Simulation summary

According to DFT-r2SCAN, SrCu2O3 (space group Cmmm, #65) has a net spin moment of 0.00 μ_B/atom.

At the r2SCAN disordered spins level, Nd5Co2O12 (space group C2/m, #12) (transition: Curie) shows a MFA Curie temperature from disordered spin configurations of 148 K.

At the evGW0 from r2SCAN level, Mg3TeSe2 (space group C2/c) shows an evGW0 direct band gap of 2.75 eV.

At the r2SCAN+rVV10 level, Zn3Al2Te6 (space group R3, #146) shows a density of 5.15 g cm⁻³, an energy relative to the most stable decomposition products of 19 meV/atom and a cohesive energy per atom of 3.03 eV/atom.

According to DFT-r2SCAN, Er3B5O12 (space group Pmna) (remark: 4f moments left out) has a net spin moment of 0.00 μ_B/atom.

According to DFT-r2SCAN, La2Pt3Si (space group Pmm2, #25) has an E_form of -1.21 eV/atom.

According to r2SCAN+rVV10, the (112) surface plane of MgPd2Pt5 (space group I4/mmm, #139) has a vacuum work function of 4.91 eV.

At the DFT-r2SCAN level, HoCd3Pb (space group Imma) shows an E_form of -0.27 eV/atom.